compound	symmetry	theory	number of electrons in occupied 4d states per Y atom	occupied Y 4d band centre relative to EF [eV]	number of electrons in occupied 5d states per Au atom	occupied Au 5d band centre relative to EF [eV]	number of electrons in occupied 4s states per Ga atom	occupied Ga 4s band centre relative to EF [eV]
YAuGa	P-6m2	r²SCAN	2.1	-2.68	9.5	-5.16	1.2	-6.66